When Au2SiS3 (No. 14) is calculated with r2SCAN+rVV10, the calculated electronic band gap is 2.18 eV. When CsPd4Se2Cl4 (No. 111) is calculated with DFT-r2SCAN, the atomic volume is 26.4 A^3/atom. When Ca4TiN4 (Cmcm) is calculated with DFT-r2SCAN, the mass per unit volume is 3.04 g/cm³, the signed distance to the hull of all other phases (positive above) is 241 meV per atom and the cohesive energy is 4.69 eV per atom. We ran DFT-r2SCAN on the (10-14) Ho2ScHfB8 surface (No. 191) and found that its electron work function is 3.56 eV. We ran DFT-r2SCAN on ZrGeO3 (No. 148) and found that its formation energy is -2.55 eV per atom. We ran DFT-r2SCAN on the (0001) MgTa36Si17C18 surface (No. 187) and found that its surface energy σ is 2.56 J m-2. When the (301) RePt4 surface (No. 87) is calculated with DFT-r2SCAN, the surface energy σ is 2.34 J m-2. When PbLa3Sb4Se4S8 (No. 1) is calculated with r2SCAN+rVV10, the atomic volume is 25.6 A^3/atom.